crystal; space group; case; functional; theoretical widest gap near the Fermi level [eV]; theoretical gap between filled and empty levels [eV]
ScIn2Ga3N6 (scandium indium gallium nitride); Cm, #8; neutral In antisite on the Ga site (site 1 of 3), 36-atom supercell; HSE06; 2.152; 2.152